gas-phase dissociative electron attachment e⁻ + Si(O)Me → SiMe + O⁻ by CCSD(T)//ωB97X-D3(BJ) (remark: not checked against measurements) -> thermochemical threshold energy at 0 K 4.67 eV
gas-phase dissociative ionization e⁻ + SiI(NMe2)3 → SiI(NMe2)2 + NMe2⁺ + 2 e⁻ by ωB97M-V//ωB97X-D3(BJ) (remark: not checked against measurements; a ground state's spin is unsure; the ion is taken intact, though it has a lower isomer) -> thermochemical threshold energy at 0 K 12.99 eV
gas-phase dissociative ionization e⁻ + Hf(SiMe3)Cl3 → Hf(SiMe3)Cl2⁺ (rearranged) + Cl + 2 e⁻ by r2SCAN-D4//ωB97X-D3(BJ) (remark: not checked against measurements) -> thermochemical threshold energy at 0 K 11.59 eV
gas-phase dissociative ionization e⁻ + GeMe3(OCH2CF3) → GeMe3⁺ + OCH2CF3 + 2 e⁻ by PBE0-D3(BJ)//ωB97X-D3(BJ) (remark: not checked against measurements) -> thermochemical threshold energy at 0 K 10.23 eV
gas-phase dissociative electron attachment e⁻ + AlCl2(NEtMe) → AlCl2⁻ + NEtMe by B2GP-PLYP-D3(BJ)//ωB97X-D3(BJ) (remark: not checked against measurements) -> thermochemical threshold energy at 0 K 1.74 eV
gas-phase dissociative ionization e⁻ + SeH(OMe) → Se(OMe) + H⁺ + 2 e⁻ by PBE0-D3(BJ)//ωB97X-D3(BJ) (remark: not checked against measurements) -> thermochemical threshold energy at 0 K 16.51 eV
electron-induced dipolar dissociation (DD) of an isolated CN molecule into N⁺ and C⁻, parent molecule: cyano radical by CCSD(T)//ωB97X-D3(BJ) (remark: not checked against measurements) -> thermochemical threshold energy at 0 K 20.80 eV
gas-phase dissociative ionization e⁻ + LaEtCl2 → LaCl2 + C2H5⁺ + 2 e⁻ by ωB97M-V//ωB97X-D3(BJ) (remark: not checked against measurements) -> thermochemical threshold energy at 0 K 10.80 eV
gas-phase dissociative ionization e⁻ + i-C4H10 → iBu⁺ (rearranged) + H + 2 e⁻, parent molecule: isobutane by ωB97M-V//ωB97X-D3(BJ) -> thermochemical threshold energy at 0 K 10.66 eV
gas-phase dissociative electron attachment e⁻ + SeCl(OMe) → SeCl⁻ + OCH3 by B2GP-PLYP-D3(BJ)//ωB97X-D3(BJ) (remark: not checked against measurements) -> thermochemical threshold energy at 0 K -0.06 eV
the gas-phase ion-pair formation e⁻ + SiH3(dmp) → SiH2(dmp)⁺ + H⁻ + e⁻, dmp: 3-dimethylaminopropyl by r2SCAN-D4//ωB97X-D3(BJ) (remark: not checked against measurements) -> thermochemical threshold energy at 0 K 7.30 eV
the gas-phase dissociative ionization e⁻ + GeHF2Cl → GeF2Cl + H⁺ + 2 e⁻ by PBE0-D3(BJ)//ωB97X-D3(BJ) (remark: not checked against measurements) -> thermochemical threshold energy at 0 K 16.99 eV